First-principles data

tetragonal Ni2B (I4/mcm, tetragonal) by r2SCAN + Boltzmann transport (remark: this method missed its lab check) → electron-phonon resistivity at 373 K along [100] 12.7 μΩ cm, ρc(373 K), phonon-limited 8.11 μΩ cm, ρph,avg at 373 K (average over directions) 10.7 μΩ cm
Mg2Cu3Si (P63/mmc) by RPBE + Boltzmann transport (remark: the same calculation in r2SCAN missed its lab check) → electron-phonon resistivity at 373 K along [100] 15.8 μΩ cm, ρc(373 K), phonon-limited 6.89 μΩ cm, ρph,avg at 373 K (average over directions) 11.0 μΩ cm
Ti2PbC MAX phase by r2SCAN + Boltzmann transport (remark: this method missed its lab check) → electron-phonon resistivity at 373 K along [100] 19.5 μΩ cm, ρc(373 K), phonon-limited 75.2 μΩ cm, ρph,avg at 373 K (average over directions) 25.9 μΩ cm
tetragonal MgIn (P4/mmm, tetragonal) by r2SCAN + Boltzmann transport (remark: this method missed its lab check) → electron-phonon resistivity at 373 K along [100] 6.37 μΩ cm, ρc(373 K), phonon-limited 7.78 μΩ cm, ρph,avg at 373 K (average over directions) 6.78 μΩ cm
Rh2Si (Pnma) by r2SCAN + spin-orbit coupling + Boltzmann transport (remark: the same calculation in r2SCAN missed its lab check; the mean free path is too short for Boltzmann transport to be reliable) → electron-phonon resistivity at 373 K along [100] 83.3 μΩ cm, b-axis phonon-limited resistivity at 373 K 89.3 μΩ cm, ρc(373 K), phonon-limited 63.4 μΩ cm, ρph,avg at 373 K (average over directions) 77.0 μΩ cm
NbRh3 (P63/mmc) by RPBE + Boltzmann transport (remark: the same calculation in r2SCAN missed its lab check) → electron-phonon resistivity at 373 K along [100] 16.1 μΩ cm, ρc(373 K), phonon-limited 14.6 μΩ cm, ρph,avg at 373 K (average over directions) 15.6 μΩ cm
orthorhombic Cu3Al (Pmmn, orthorhombic), with b the longer of the a and b axes by PBEsol + Boltzmann transport (remark: the same calculation in r2SCAN missed its lab check) → electron-phonon resistivity at 373 K along [100] 4.50 μΩ cm, b-axis phonon-limited resistivity at 373 K 6.70 μΩ cm, ρc(373 K), phonon-limited 6.68 μΩ cm, ρph,avg at 373 K (average over directions) 5.75 μΩ cm
theta-CuAl2 (I4/mcm, tetragonal) by r2SCAN + Boltzmann transport (remark: this method missed its lab check) → electron-phonon resistivity at 373 K along [100] 7.18 μΩ cm, ρc(373 K), phonon-limited 6.86 μΩ cm, ρph,avg at 373 K (average over directions) 7.07 μΩ cm
tetragonal Pt5AgSi (P4/mmm, tetragonal) by PBEsol + Boltzmann transport (remark: the same calculation in r2SCAN missed its lab check) → electron-phonon resistivity at 373 K along [100] 14.8 μΩ cm, ρc(373 K), phonon-limited 19.0 μΩ cm, ρph,avg at 373 K (average over directions) 16.0 μΩ cm
orthorhombic CuS2 (Pnnm, orthorhombic) by RPBE + Boltzmann transport (remark: the same calculation in r2SCAN missed its lab check) → electron-phonon resistivity at 373 K along [100] 29.5 μΩ cm, b-axis phonon-limited resistivity at 373 K 45.2 μΩ cm, ρc(373 K), phonon-limited 41.1 μΩ cm, ρph,avg at 373 K (average over directions) 37.3 μΩ cm
monoclinic AuAl (P21/m, monoclinic) by r2SCAN + Boltzmann transport (remark: this method missed its lab check) → phonon-limited resistivity at 373 K, xx component, along a 23.2 μΩ cm, electron–phonon-limited resistivity ρyy(373 K) along b 18.8 μΩ cm, intrinsic (phonon) electrical resistivity ρzz at 373 K 10.3 μΩ cm, phonon-limited ρxz at T = 373 K 1.03 μΩ cm, ρph,avg at 373 K (average over directions) 15.5 μΩ cm
CuAu-type LiBi by PBEsol + Boltzmann transport (remark: the same calculation in r2SCAN missed its lab check) → electron-phonon resistivity at 373 K along [100] 9.53 μΩ cm, ρc(373 K), phonon-limited 24.6 μΩ cm, ρph,avg at 373 K (average over directions) 12.0 μΩ cm
hexagonal SrNi2Ge (P63/mmc, hexagonal) by r2SCAN + Boltzmann transport (remark: this method missed its lab check) → electron-phonon resistivity at 373 K along [100] 10.0 μΩ cm, ρc(373 K), phonon-limited 152 μΩ cm, ρph,avg at 373 K (average over directions) 14.5 μΩ cm
hexagonal SrAu5 (P6/mmm, hexagonal) by r2SCAN + Boltzmann transport (remark: this method missed its lab check) → electron-phonon resistivity at 373 K along [100] 29.2 μΩ cm, ρc(373 K), phonon-limited 10.5 μΩ cm, ρph,avg at 373 K (average over directions) 18.3 μΩ cm
rhombohedral Y2Rh3Ge (R-3m, rhombohedral) by r2SCAN + Boltzmann transport (remark: this method missed its lab check) → electron-phonon resistivity at 373 K along [100] 51.3 μΩ cm, ρc(373 K), phonon-limited 20.7 μΩ cm, ρph,avg at 373 K (average over directions) 34.4 μΩ cm
tetragonal ScCu2Si2 (I4/mmm, tetragonal) by RPBE + Boltzmann transport (remark: the same calculation in r2SCAN missed its lab check) → electron-phonon resistivity at 373 K along [100] 13.6 μΩ cm, ρc(373 K), phonon-limited 15.6 μΩ cm, ρph,avg at 373 K (average over directions) 14.2 μΩ cm
MgAl2 (I41/amd) by r2SCAN + Boltzmann transport (remark: this method missed its lab check) → electron-phonon resistivity at 373 K along [100] 7.01 μΩ cm, ρc(373 K), phonon-limited 8.37 μΩ cm, ρph,avg at 373 K (average over directions) 7.41 μΩ cm
tetragonal LuPd2Si2 (I4/mmm, tetragonal) by RPBE + Boltzmann transport (remark: the same calculation in r2SCAN missed its lab check) → electron-phonon resistivity at 373 K along [100] 31.1 μΩ cm, ρc(373 K), phonon-limited 13.2 μΩ cm, ρph,avg at 373 K (average over directions) 21.4 μΩ cm
Ta3B2 (P4/mbm) by r2SCAN + Boltzmann transport (remark: this method missed its lab check) → electron-phonon resistivity at 373 K along [100] 14.7 μΩ cm, ρc(373 K), phonon-limited 8.66 μΩ cm, ρph,avg at 373 K (average over directions) 11.9 μΩ cm
tetragonal CaNi2Si2 (I4/mmm, tetragonal) by PBEsol + Boltzmann transport (remark: the same calculation in r2SCAN missed its lab check) → electron-phonon resistivity at 373 K along [100] 16.8 μΩ cm, ρc(373 K), phonon-limited 15.0 μΩ cm, ρph,avg at 373 K (average over directions) 16.2 μΩ cm
orthorhombic Ni5Al3 (Cmmm, orthorhombic), with b the longer of the a and b axes by r2SCAN + Boltzmann transport (remark: this method missed its lab check) → electron-phonon resistivity at 373 K along [100] 14.2 μΩ cm, b-axis phonon-limited resistivity at 373 K 24.2 μΩ cm, ρc(373 K), phonon-limited 14.2 μΩ cm, ρph,avg at 373 K (average over directions) 16.5 μΩ cm
orthorhombic Nb2B3 (Cmcm, orthorhombic) by PBEsol + Boltzmann transport (remark: the same calculation in r2SCAN missed its lab check) → electron-phonon resistivity at 373 K along [100] 15.0 μΩ cm, b-axis phonon-limited resistivity at 373 K 20.1 μΩ cm, ρc(373 K), phonon-limited 10.9 μΩ cm, ρph,avg at 373 K (average over directions) 14.4 μΩ cm
Ni3Sn (Pmmn), with the a axis shorter than b by PBEsol + Boltzmann transport (remark: the same calculation in r2SCAN missed its lab check) → electron-phonon resistivity at 373 K along [100] 8.40 μΩ cm, b-axis phonon-limited resistivity at 373 K 11.6 μΩ cm, ρc(373 K), phonon-limited 9.33 μΩ cm, ρph,avg at 373 K (average over directions) 9.61 μΩ cm
hcp Mg (P63/mmc, hexagonal) by r2SCAN + Boltzmann transport → electron-phonon resistivity at 373 K along [100] 5.56 μΩ cm, ρc(373 K), phonon-limited 4.69 μΩ cm, ρph,avg at 373 K (average over directions) 5.24 μΩ cm
Al2NiSc (Cmcm) by r2SCAN + Boltzmann transport (remark: this method missed its lab check) → electron-phonon resistivity at 373 K along [100] 14.8 μΩ cm, b-axis phonon-limited resistivity at 373 K 27.5 μΩ cm, ρc(373 K), phonon-limited 31.6 μΩ cm, ρph,avg at 373 K (average over directions) 22.1 μΩ cm
Pt2CuIn (P4/mmm) by RPBE + Boltzmann transport (remark: the same calculation in r2SCAN missed its lab check) → electron-phonon resistivity at 373 K along [100] 14.0 μΩ cm, ρc(373 K), phonon-limited 8.12 μΩ cm, ρph,avg at 373 K (average over directions) 11.3 μΩ cm
NiAs-type CuSn (P63/mmc) by RPBE + Boltzmann transport (remark: the same calculation in r2SCAN missed its lab check) → electron-phonon resistivity at 373 K along [100] 8.15 μΩ cm, ρc(373 K), phonon-limited 11.1 μΩ cm, ρph,avg at 373 K (average over directions) 8.94 μΩ cm
epsilon-NiIn by PBEsol + Boltzmann transport (remark: the same calculation in r2SCAN missed its lab check) → electron-phonon resistivity at 373 K along [100] 29.6 μΩ cm, ρc(373 K), phonon-limited 4.40 μΩ cm, ρph,avg at 373 K (average over directions) 10.2 μΩ cm
NbS (P-6m2) by RPBE + Boltzmann transport (remark: the same calculation in r2SCAN missed its lab check) → electron-phonon resistivity at 373 K along [100] 32.8 μΩ cm, ρc(373 K), phonon-limited 18.4 μΩ cm, ρph,avg at 373 K (average over directions) 26.0 μΩ cm
Ru2Al3 (I4/mmm) by RPBE + Boltzmann transport (remark: the same calculation in r2SCAN missed its lab check) → electron-phonon resistivity at 373 K along [100] 9.43 μΩ cm, ρc(373 K), phonon-limited 32.8 μΩ cm, ρph,avg at 373 K (average over directions) 12.4 μΩ cm
orthorhombic LaPt (Cmcm, orthorhombic) by PBEsol + Boltzmann transport (remark: the same calculation in r2SCAN missed its lab check) → electron-phonon resistivity at 373 K along [100] 20.8 μΩ cm, b-axis phonon-limited resistivity at 373 K 27.4 μΩ cm, ρc(373 K), phonon-limited 14.9 μΩ cm, ρph,avg at 373 K (average over directions) 19.8 μΩ cm
tetragonal CuAuSn (I4/mmm, tetragonal) by PBEsol + Boltzmann transport (remark: the same calculation in r2SCAN missed its lab check) → electron-phonon resistivity at 373 K along [100] 11.0 μΩ cm, ρc(373 K), phonon-limited 18.7 μΩ cm, ρph,avg at 373 K (average over directions) 12.7 μΩ cm